First-principles data

formula	symmetry	functional	remark	E_mix (ref. Cu₂O and Cu₂Se, both Pn-3m) [meV/atom]
Cu4SeO	P-43m	r2SCAN+D4	doubtful: the cell and its end members may not have kept one structure	-4.201